Simulation summary

PBEsol ΔSCF on r²SCAN+rVV10 geometries gives an N atom (in C6H19N3OTa; bonded to 2 C and Ta; accepting an H bond from O; one of 2 alike) of the adsorbed product of the step O-Ta(NMe2)4* + H2O → O-Ta(NMe2)3(OH)* + HNMe2 (earlier: Ta(NMe2)5 binds at O-H and loses NMe2 as HNMe2) on hydroxylated (-111) surface of monoclinic HfO2 with 2.3 terminal and 2.3 bridging OH groups per nm² (adsorbed at a surface density of 0.76 × 10¹⁴ per cm²) (remark: its lab check passed, but had no case like this; the product may have lower forms) a N 1s core ionization energy (relative to the vacuum level of the surface with no adsorbate, calibrated using one experimental peak) of 403.26 eV.

r²SCAN ΔSCF gives an N atom (bonded to 4 Ta at 2.06 to 2.38 Å and 1 La at 2.48 Å; bonded to the added La; in the electrode's outer plane) at La on Ta's site (0.8 Å outside the electrode's outer plane) in a stack of amorphous Al2O3 film with TaN(001) top and bottom electrodes and 4.8 × 10¹⁴ cm⁻² of extra oxygen (remark: atoms' shifts narrowly missed their lab check; one small model of the interface; the stack has a lower, rebuilt form; includes a wider rearrangement of the stack; atoms move off their sites) a N 1s CEBE (zero at E_F, scale calibrated to one measured line) of 396.97 eV and a N 1s XPS chemical shift from the mean line of the electrode interior in the defect-free stack of -1.18 eV.